gas-phase ion-pair formation e⁻ + SiH2(SMe) → SiH(SMe)⁺ + H⁻ + e⁻ / ωB97M-V//ωB97X-D3(BJ) (remark: not checked against measurements) / thermochemical threshold E_th(0 K): 9.87 eV
CH3C(C)CH* → CH3CC* + CH* on Si-terminated Mo5Si3(110) / rev-vdW-DF2 (remark: this method missed its lab check) / E_a from the adsorbed reactant: 0.80 eV
indium gallium zinc oxide (InGaZnO4) (P2/m, #10), P_O center, ordered-cation model, ground-state structure for each q / HSE (remark: not checked against measurements) / lowest principal value of the elastic dipole tensor for q = -1, E_F = E_VBM (positive = expansive): 17.0 eV / second-largest principal value of the elastic dipole tensor P_ij at q = -1 with the Fermi level at the valence band edge (positive sign for expansion): 19.2 eV / largest elastic dipole eigenvalue at charge -1, Fermi energy at the valence-band maximum (positive if the lattice expands): 19.8 eV
GeH4 adsorbed on hydroxylated bixbyite Y2O3(111) with 3.1 × 10¹⁴ bridging OH per cm², 0.52 intact molecules per nm² / r2SCAN+rVV10 in VASP (remark: not checked against measurements) / E_ads (negative for stable adsorption): -0.42 eV
bare Ru(0001) slab, C atom (bonded to 3 H and C; C-C 1.51 Å) of intact adsorbed Si(OEt)4, adsorbate coverage of 0.99 per nm² / r2SCAN on r2SCAN+rVV10 geometries (remark: a charge-transfer final state, so the main line may lie higher) / Bader charge of C with the core hole (hole charge included): -1.20 e / Bader electron gain ΔN of the adsorbate in response to core ionization (overestimates the transferred charge): 0.78
Si-Si bond cleavage in Si(SiH3)2(OH)-SiH3 (a cluster model of silicon) by F⁻ in aqueous solution, extra explicit waters: 3, etchant: 1 M, mechanism: associative, path: alternative to the lowest found / DLPNO-CCSD(T)/CBS//B3LYP-D4 plus ωB97M-V/SMD solvation (remark: this method missed its lab check; rough, as a constrained structure stands in for a saddle) / maximum Gibbs energy rise from the reactants or any minimum to a later transition state at 25 °C: 87.0 kJ mol⁻¹
gaseous BF2(NH2), name: aminodifluoroborane / ωB97X-D3(BJ) / central atom–ligand distance d(B–F): 1.337 Å / d(B–N): 1.398 Å / F–B–F interatomic angle: 118 degrees / angle subtended at B by F and N: 121 degrees
ordered Hf0.5Zr0.5O2 (Pc, #7), V_O–H_i pair, polar orthorhombic phase, Hf and Zr in alternate (001) planes, charge -2, spin 1/2, on the O site with 1 Hf and 2 Zr at a mean 2.11 Å, about C1 symmetry, nucleus: Hf with 7 O at 2.05 to 2.24 Å, 3.55 Å from the atom with the most spin / r2SCAN on HSE06 geometries (remark: hardly checked against measurements for such a metal; the isotropic part lacks core polarization) / isotropic hyperfine coupling constant of ¹⁷⁷Hf: 9.61 MHz / axial hyperfine constant b of hafnium-177 with A∥ = a + 2b: 0.20 MHz
wurtzite gallium(III) nitride (P6_3mc, #186), Os_Ga center, μ_tot(q = +2) = 1 μB, μ_tot(q = +1) = 0 μB / HSE (remark: from an extrapolated curve; such barriers missed their lab check, and real ones can be far lower) / classical h⁺ capture barrier (CCD curve crossing, q_initial = +1): 0.14 eV
monoclinic HfO2 (P21/c), Co on Hf's site, charge -2, spin 3/2, about C1 symmetry, nucleus: Co with 6 O at 2.06 to 2.29 Å, part of the defect and with the most spin / r2SCAN on HSE06 geometries / atomic spin population (Voronoi partitioning): 2.705 electrons
polar orthorhombic ZrO2 (space group Pca2_1) with 3.12% of the cations replaced by Gd and 1.56% of the anions replaced by F, cell and ions relaxed to zero stress, single Zr31GdO63F SQS cell / r2SCAN+rVV10 / one third of the trace of the static dielectric tensor at fixed strain: 24.9 / ε_a at fixed strain (static, long axis): 21.2 / static dielectric constant along b at fixed strain: 26.6 / static k value along the polar c axis at fixed strain: 26.8
single gas-phase pair of neutral Zn and Ag atoms, most stable electronic state found within the spin-unrestricted approach / scalar-relativistic Hartree-Fock (remark: unlike r2SCAN's) / net unpaired electron count at an internuclear distance of 0.45 Å: 3 / net unpaired electron count at an internuclear distance of 0.8 Å: 3 / net unpaired electron count at an internuclear distance of 1.1 Å: 3
wurtzite AlN with Ca on 16.7% of the cation sites and Zr on 16.7% of the cation sites, (0001) film at -3% biaxial strain, one quasi-random Al32Ca8Zr8N48 cell, single domain / GGA-PBEsol (remark: not checked against measurements) / stiffness matrix element C11: 264 GPa / stiffness matrix element C12: 137 GPa / stiffness matrix element C13: 122 GPa / stiffness matrix element C33: 266 GPa / stiffness matrix element C44: 54 GPa
Ca-substituted wurtzite ZnO (25% cation-site substitution), (0001) film, 0% epitaxial strain, one Zn36Ca12O48 SQS supercell, single-domain state / r²SCAN (remark: not checked against measurements) / e33: 1.76 C m⁻² / e31: -0.62 C m⁻² / e15: -0.43 C m⁻² / piezoelectric modulus e31,f of a laterally clamped film: -1.91 C m⁻²
Mg/Ti co-doped rocksalt GaN with 16.7% Mg and 16.7% Ti on the cation sites, cell and ions relaxed to zero stress, single Ga32Mg8Ti8N48 SQS cell / r2SCAN+rVV10 / average Bader charge per Ga atom: 1.74 e / average Bader charge per Ti atom: 2.10 e / average Bader charge per Mg atom: 1.72 e / average Bader charge per N atom: -1.80 e
gas-phase reaction cyclo[CH(SiCl3)CHCHCHCH] → cyclo[C(SiCl2)CHCHCHCH] + HCl / PBE0-D3(BJ) (remark: not checked against measurements) / enthalpy of reaction at 298 K: 293.5 kJ mol⁻¹ / Δ_rS(298 K, 1 bar): 153 J/(mol K)
β-gallia, Mn_i center / r²SCAN (remark: a lower state may be missing) / unpaired electron count at charge +4: 3 / unpaired electron count at charge +2: 5 / unpaired electron count at charge +1: 4 / Mn site-projected magnetic moment inside the PAW augmentation sphere, defect charge +4: 2.79 μB / Mn site-projected magnetic moment inside the PAW augmentation sphere, defect charge +2: 4.33 μB / Mn site-projected magnetic moment inside the PAW augmentation sphere, defect charge +1: 3.82 μB
Hf(N(CH3)2)2Cp adsorbed on Si-terminated HfSi(210) (axes b < c < a) / rev-vdW-DF2 / shortest Hf-Si distance (adsorbate Hf, surface Si): 2.74 Å / shortest adsorbate-surface Hf-Hf bond length: 3.42 Å / shortest N-Hf distance (adsorbate N, surface Hf): 2.27 Å / longest Hf–N bond in the adsorbed species: 2.31 Å / longest C–N bond in the adsorbed species: 1.49 Å / longest Hf–C bond in the adsorbed species: 2.74 Å
single gas-phase pair of neutral Fe and Os atoms, energy: CM frame, scattering: classical, potential: repulsive part, state: lowest found / scalar-relativistic LDA (remark: not checked against measurements) / cross section for momentum transfer at an energy of 100 eV: 3.87 Å² / cross section for momentum transfer at an energy of 300 eV: 2.62 Å² / cross section for momentum transfer at an energy of 1000 eV: 1.55 Å² / cross section for momentum transfer at an energy of 3000 eV: 0.867 Å²
amorphous In-Zn oxide (In:Zn = 1:2), O atom (bonded to 3 In and 1 Zn; 2.68 Å from the defect) at an O vacancy (charge +2; the missing O was bonded to 4 In; nearest metals In at 2.1 Å, In at 2.2 Å, In at 2.4 Å, In at 2.8 Å and Zn at 3.0 Å) / r²SCAN (remark: such values missed their lab check; a learned potential made the glass; includes a lasting rearrangement of the glass; the sign means little, as η is near 1) / ¹⁷O quadrupole coupling C_Q (eQV_zz/h): -3.05 MHz / quadrupolar asymmetry parameter η_Q: 0.99
electron-capture-induced dissociation of vapor-phase W(NH2) into NH2 and W⁻ / B2GP-PLYP-D3(BJ)//ωB97X-D3(BJ) (remark: not checked against measurements; a ground state's spin is unsure) / thermochemical threshold E_th(0 K): 2.95 eV
α-cristobalite SiO2(101) surface with 4.9 single silanols/nm², etch step (*O)3SnF + H2O(g) → (*O)2SnF(OH)···*OH (H2O adding across the Sn-O back bond; Sn in place of the reacting Si atom), cell area 1.63 nm² / r2SCAN+rVV10 / theoretical pre-reaction bandgap of the thin slab with surface states: 4.96 eV / theoretical thin-slab bandgap (transition state, surface states included): 4.84 eV / theoretical band gap of the thin slab with adsorbed products, including surface states: 5.07 eV
the gas-phase reaction SbCl2Br → SbCl2 + Br / a collision-limit estimate on PBE0-D3(BJ) (remark: not checked against measurements) / maximum possible log10 k∞ at 200 °C, k∞ in s⁻¹: -13.9 / maximum possible log10 k∞ at 300 °C, k∞ in s⁻¹: -8.6 / maximum possible log10 k∞ at 400 °C, k∞ in s⁻¹: -4.9
scission of surface-bound CCCHCHCCO into surface-bound CCHCHCC and CO on Mo(111) / optB88-vdW//rev-vdW-DF2 (remark: not checked against measurements) / reaction energy with each species adsorbed separately: 0.50 eV
I adatom on Si-terminated PtSi(011) (b < a < c setting) / rev-vdW-DF2 / change in zero-point vibrational energy (ZPVE) upon adsorption: 0.02 eV / sum of net atomic Bader charges over the adsorbate: -0.43 e / Δφ on adsorption at 1.58 nm² per adsorbate: 0.01 eV / highest unscaled harmonic adsorbate frequency ω_max: 142 cm-1
trisilicon tetranitride (Si3N4), N recoil, β-Si3N4 structure, on a threefold axis, bonded to 3 Si, 182-atom cell at 0 K, kicked along [-0.73 0.22 0.51 1], 40° from pointing at a bonded neighbour, on a line that passes 0.4 Å from the Si atom 4.3 Å ahead, one trajectory after a recoil of 15.7 eV / HSE06 on r2SCAN geometries (remark: not checked against measurements) / total formation energy of the relaxed residual defects: 6.08 eV
CH adsorbed on Rh(111) precovered with 6.0 CO per nm², 1.01 nm² cell / rev-vdW-DF2 / sum of net atomic Bader charges over the adsorbate: -0.21 e / adsorption-induced work function shift Δφ: -0.17 eV / highest unscaled harmonic adsorbate frequency ω_max: 2973 cm-1
Sn(NMe2)4 adsorbed on bare Co(0001), 0.68 intact molecules per nm² / r2SCAN+rVV10 (remark: at best metastable, as a reacted form is lower in r2SCAN+rVV10) / shortest adsorbate–surface Sn–Co distance: 2.77 Å / shortest adsorbate–surface N–Co distance: 2.16 Å / largest Sn-N bond length change upon adsorption: 0.149 Å / largest C-N bond length change upon adsorption: 0.017 Å
Mg-substituted wurtzite ZnO (16.7% cation-site substitution), (0001) film, biaxial strain ε = +2%, one quasi-random cation arrangement in a Zn40Mg8O48 cell / DFT-LDA (remark: not checked against measurements) / longitudinal acoustic velocity along c (open circuit): 6.28 km/s
AlTi2N (P6_3/mmc, #194), interstitial Ru diffusion / HSE06 on r2SCAN geometries (remark: not checked against measurements; a hybrid on so coarse a k-mesh is unreliable in a metal) / migration barrier within the (001) plane: 0.43 eV
surface reaction CH3N(C)CH2CH2N(CH)CH3_ads → CH3N(C)CH2CH2N(C)CH3_ads + H_ads on CoAl(110), Al/Co termination / rev-vdW-DF2 (remark: not checked against measurements) / reaction energy with each species adsorbed separately: -0.89 eV
SiMe3Cl adsorbed on Si(111), with one H on each top Si atom, 0.87 intact molecules per nm² / r2SCAN+rVV10 / surface deformation energy: 0.00 eV / adsorbate preparation energy: 0.00 eV / interaction energy (E_int) of the distorted fragments, adsorbate and surface: -0.27 eV / E_c^nl contribution to E_ads: -0.23 eV